[DFT-r2SCAN] SrAu10Zn2 (P-1), neutral Zn-on-Au antisite (site 2 of 6), 26-atom cell: mean outward relaxation of the nearest neighbours around the defect = -0.065 angstrom, largest displacement magnitude among host-lattice atoms = 0.146 angstrom
[DFT-r2SCAN] ordered PbS0.4Se0.6 (Immm, no. 71), neutral Vac_Se (site 1 of 2), periodic cell with 30 atoms: mean outward relaxation of the nearest neighbours around the defect = -0.103 angstrom, largest displacement magnitude among host-lattice atoms = 0.212 angstrom
[r2SCAN+D3(BJ)] Ti2Pt3S5Se5 (P3m1), neutral S-on-Ti antisite (next to 6 S), 45-atom cell: mean outward relaxation of the nearest neighbours around the defect = 0.037 angstrom, largest displacement magnitude among host-lattice atoms = 0.250 angstrom
[DFT-r2SCAN] Hf3Zr4VN8 (R-3m, no. 166), neutral vanadium on the Zr site (site 2 of 2), periodic cell with 32 atoms: mean outward relaxation of the nearest neighbours around the defect = -0.023 angstrom, largest displacement magnitude among host-lattice atoms = 0.078 angstrom
[DFT-r2SCAN] Mg2La3In4 (C2/m), neutral Mg-on-In antisite (3-fold site), 36-atom cell: mean outward relaxation of the nearest neighbours around the defect = 0.009 angstrom, largest displacement magnitude among host-lattice atoms = 0.480 angstrom
[DFT-r2SCAN] Pd3AgCu2 (P-3m1, no. 164), neutral Vac_Ag, periodic cell with 54 atoms: mean outward relaxation of the nearest neighbours around the defect = -0.039 angstrom, largest displacement magnitude among host-lattice atoms = 0.058 angstrom
[DFT-r2SCAN] Sn2Si4C5Ge (P2, no. 3), neutral C_Ge, periodic cell with 48 atoms: mean outward relaxation of the nearest neighbours around the defect = -0.269 angstrom, largest displacement magnitude among host-lattice atoms = 0.305 angstrom
[DFT-r2SCAN] PtRh2S4 (I41/amd, no. 141), neutral Vac_S, periodic cell with 28 atoms: mean outward relaxation of the nearest neighbours around the defect = 0.115 angstrom, largest displacement magnitude among host-lattice atoms = 0.358 angstrom
[DFT-r2SCAN] AuCuSn2 (P-3m1, no. 164), neutral Vac_Cu (next to 1 Au, 1 Cu and 6 Sn), periodic cell with 36 atoms: mean outward relaxation of the nearest neighbours around the defect = -0.072 angstrom, largest displacement magnitude among host-lattice atoms = 0.099 angstrom
[DFT-r2SCAN] Y2MnSnO6 (R3), neutral O vacancy (site 2 of 2), 40-atom cell: mean outward relaxation of the nearest neighbours around the defect = 0.025 angstrom, largest displacement magnitude among host-lattice atoms = 0.207 angstrom
[DFT-r2SCAN] Ga5Al2As2Sb5 (P1, no. 1), neutral Vac_Ga (site 2 of 5), periodic cell with 28 atoms: mean outward relaxation of the nearest neighbours around the defect = -0.274 angstrom, largest displacement magnitude among host-lattice atoms = 0.693 angstrom
[DFT-r2SCAN] LaZnHfAs3 (P21/m), neutral La vacancy, 24-atom cell: mean outward relaxation of the nearest neighbours around the defect = 0.004 angstrom, largest displacement magnitude among host-lattice atoms = 0.134 angstrom
[DFT-r2SCAN] LiBa4Ta3O12 (Im-3m, no. 229), neutral Vac_Ta, periodic cell with 40 atoms: mean outward relaxation of the nearest neighbours around the defect = 0.125 angstrom, largest displacement magnitude among host-lattice atoms = 0.127 angstrom
[DFT-r2SCAN] PtPdNi4 (F-43m), neutral Ni vacancy, 24-atom cell (remark: doubtful: the result may have an error that comes from the set-up or the analysis): mean outward relaxation of the nearest neighbours around the defect = -0.134 angstrom
[r2SCAN+D3(BJ)] Ta2Sn3SSe9 (P3m1, no. 156), neutral Vac_Ta (site 1 of 2), periodic cell with 45 atoms: mean outward relaxation of the nearest neighbours around the defect = -0.023 angstrom, largest displacement magnitude among host-lattice atoms = 0.191 angstrom
[DFT-r2SCAN] AgIn5S4Se4 (P-42m), neutral S-on-Se antisite, 28-atom cell: mean outward relaxation of the nearest neighbours around the defect = -0.043 angstrom, largest displacement magnitude among host-lattice atoms = 0.080 angstrom